formula & space group & system & functional & calculated E$_{g}$ [eV] & lab value \\
\hline
Al$_{2}$GaO$_{6}$Sc & Cm & on the lattice of GdGaAl2O6 & HSE06+D3(BJ) & 4.82 & - \\
Cd$_{2}$SSe & Cm & +1.5% shear strain between [100] and [010] & PBE & 0.70 & - \\
Hf$_{2}$O$_{8}$TiZr & C222 & +2.4% biaxial strain in the (001) plane & HSE06+D3(BJ)-ATM & 4.64 & - \\
zinc-blende GaN & F-43m & - & GW (G0W0@PBE) & 2.41 & band gap 3.23 eV (zincblende, 298 K) \\